DFT-HSE06 predicts that BaBiPt (P6̄m2) has a density of states within about 0.4 eV of the Fermi level of 0.539 states/eV per atom.
DFT-PBEsol gives C₂HfN₂Ti₇ (Pmm2) a density of states within about 0.4 eV of the Fermi level of 0.582 states/eV per atom.
DFT-r2SCAN gives a neutral vacancy on the C sublattice (VC) (site 2 of 2) in C₄HfSiTi₆ (P6̄m2) (48 atoms per supercell) a density of states within about 0.4 eV of the Fermi level of 0.472 states/eV per atom.
DFT-PBEsol predicts that Cu₂SeSnTe₃Zn (Cm) has a density of states within about 0.4 eV of the Fermi level of 0.164 states/eV per atom.
DFT-r2SCAN gives a Mg atom occupying a Ti lattice site (MgTi) in Rh₇Ti (Fm3̄m) (site fraction 1/4) a density of states within about 0.4 eV of the Fermi level of 0.959 states/eV per atom.
DFT-HSE06 gives a Ni atom occupying a Pd lattice site (NiPd) in AuInPd₂Sc₄ (R3̄m) (site fraction 1/8) a density of states within about 0.4 eV of the Fermi level of 0.507 states/eV per atom.
rMS-RPBEl predicts that a neutral vacancy on the vanadium sublattice (v_V) in CSV₂ (R3̄m) (28 atoms per supercell) has a density of states within about 0.4 eV of the Fermi level of 0.571 states/eV per atom.
vdW-DF3-opt2 gives a Cl atom occupying a C lattice site (ClC) (next to 6 Ti) in C₂Ga₂TaTi₃ (P3m1) (site fraction 1/8) a density of states within about 0.4 eV of the Fermi level of 0.399 states/eV per atom.
DFT-HSE06 predicts that a neutral vacancy on the Tc sublattice (VTc) in Br₄Cs₂I₂Tc (I4/mmm) (36 atoms per supercell) (remark: doubtful: the run may have ended in a false, metastable or unconverged electronic or spin state) has a density of states within about 0.4 eV of the Fermi level of 0.425 states/eV per atom.
DFT-HSE06 predicts that a Sn atom occupying a Mg lattice site (SnMg) in Ca₄In₃Mg (R3̄m) (site fraction 1/4) has a density of states within about 0.4 eV of the Fermi level of 0.399 states/eV per atom.
rev-vdW-DF2 gives a neutral vacancy on the Sr sublattice (VSr) in Ge₃NiSr (I4mm) (25 atoms per supercell) a density of states within about 0.4 eV of the Fermi level of 0.377 states/eV per atom.
DFT-HSE06 predicts that a Sn atom occupying a Si lattice site (SnSi) (site 2 of 2) in C₄Si₂TiW (P3m1) (12.5% Sn substitution) has a density of states within about 0.4 eV of the Fermi level of 0.203 states/eV per atom.
DFT-HSE06 predicts that a neutral P vacancy in Y4AsPSe2 (P2/m) (32-atom cell) has a density of states within about 0.4 eV of the Fermi level of 0.328 states/eV per atom.
r2SCAN+rVV10 gives LaNi₄Sc (F4̄3m) a density of states within about 0.4 eV of the Fermi level of 0.646 states/eV per atom.
DFT-HSE06 predicts that a Cu atom occupying a Pd lattice site (CuPd) in Ir₉PdW₂ (P4/mmm) (site fraction 1/4) has a density of states within about 0.4 eV of the Fermi level of 0.422 states/eV per atom.
DFT-PBEsol gives Pt substituting for Pd (next to 4 Cu, 5 Pd and 3 Y) in Y2Pd5Cu5 (Pmmm) (1 in 10) a density of states within about 0.4 eV of the Fermi level of 0.336 states/eV per atom.
HISS predicts that Pt substituting for Au (next to 2 Au and 10 Cu) in Au3Cu13 (Amm2) (1 in 6) has a density of states within about 0.4 eV of the Fermi level of 0.214 states/eV per atom.
DFT-PBEsol predicts that a neutral In interstitial in Zr6RuIn (R-3) (32-atom cell) has a density of states within about 0.4 eV of the Fermi level of 0.987 states/eV per atom.
DFT-HSE06 gives a Lu atom occupying an Y lattice site (LuY) in Al₂Cu₃Y (Cmmm) (site fraction 1/6) a density of states within about 0.4 eV of the Fermi level of 0.325 states/eV per atom.
DFT-PBEsol predicts that a neutral vacancy on the C sublattice (VC) (next to 2 Cr and 4 Ti) in C₂CrN₄Ti₅ (P1) (24 atoms per supercell) (remark: doubtful) has a density of states within about 0.4 eV of the Fermi level of 0.425 states/eV per atom, a spin polarisation near the Fermi level of 0.98 %, a net spin moment of the cell of 0.257 μB and a largest spin moment on one atom of 1.277 μB.
r2SCAN+SOC gives Bi₂InPd₄Sb (Imm2) a density of states within about 0.4 eV of the Fermi level of 0.450 states/eV per atom.
DFT-r2SCAN predicts that WMoGeSi3 (Cmcm) has a density of states within about 0.4 eV of the Fermi level of 0.114 states/eV per atom.
DFT-HSE06 gives neutral Pt on the Ru site (PtRu) (site 2 of 2) in Pt₃Ru₄ (I4/mmm) (35 atoms per supercell) a density of states within about 0.4 eV of the Fermi level of 0.683 states/eV per atom.
DFT-PBEsol predicts that Al substituting for Si in ZrCoSi (Pnma) (1 in 8) has a density of states within about 0.4 eV of the Fermi level of 0.711 states/eV per atom.